DFT results

- Ni₄ZnAs₃ (P6̄m2): PET-OMat-S (machine-learned potential) (remark: without LO-TO splitting) highest phonon wavenumber at q = 0 (without LO–TO splitting) 296 cm^-1
- Cd3Se2Te (P3m1): PBEsol volume 30 A^3/atom